Simulation summary

r²SCAN ΔSCF run on antiferrodistortive strontium titanate, H interstitial adjacent to a Sr monovacancy, charge -1, atom: Sr with 12 O at 2.67 to 2.86 Å, 3.9 Å from the defect (remark: such values missed their lab check, which had only other elements) finished: Sr 3d binding energy shift with respect to the pristine bulk = 0.09 eV, initial-state component of the strontium 3d XPS chemical shift, referenced to the defect-free host = 0.09 eV, ΔE_B(Sr 3d) due to final-state effects (vs. the pristine host) = 0.00 eV